low-density amorphous structure of InGaZnO4 at 5.53 grams per cubic centimetre, O atom (bonded to 1 In, 1 Ga and 1 Zn; 2.99 Å from the defect) at interstitial H (charge -1; as a hydroxyl; nearest metals Ga at 2.3 Å, Zn at 2.4 Å, Zn at 2.7 Å, Ga at 2.8 Å and In at 2.9 Å) | r2SCAN (remark: not checked against measurements; a learned potential made the glass; metals trap two of the electrons, and in HSE06 such forms are almost never as stable as charge +1; without the cell's charged background, about 0.2 eV higher per unit of positive charge; with the core hole its sign may differ) | initial-state O 1s binding energy relative to the average for oxygen in the defect-free film: 0.28 eV | initial-state O 1s core-level binding energy shift relative to the same atom in the defect-free structure: -0.12 eV
amorphous InGaZnO_x (In/Ga/Zn molar ratio 4/2/3), O atom (bonded to 2 In, 1 Ga and 1 Zn; to 2 In and 1 Zn without the defect; 2.56 Å from the defect) at an O vacancy holding one H (charge -1; as H on metal; the missing O was bonded to 2 In and 1 Ga; nearest metals Ga at 1.7 Å, In at 2.1 Å, Zn at 2.7 Å, In at 3.4 Å and Zn at 3.5 Å) | r2SCAN (remark: not checked against measurements; a learned potential made the glass; it may ionize in a larger cell; metals trap two of the electrons, and in HSE06 such forms are almost never as stable as charge +1; includes a lasting rearrangement of the glass; without the cell's charged background, about 0.2 eV higher per unit of positive charge; with the core hole its sign may differ) | initial-state O 1s binding energy relative to the average for oxygen in the defect-free film: 0.05 eV | initial-state O 1s core-level binding energy shift relative to the same atom in the defect-free structure: 0.19 eV